When the arsenic vacancy with added hydrogen near the interface of pseudomorphic In0.5Ga0.5As on InP(001) (at a depth of 0.8 Å in the In0.5Ga0.5As from interface 1) is calculated with DFT-HSE06 (remark: one site in one model; shallow levels aren't counted; its depth differs with its charge), the stable charge with the Fermi level at the VBM of In0.5Ga0.5As is 2 e and the stable charge with the Fermi level at the CBM of In0.5Ga0.5As is 0.00 e.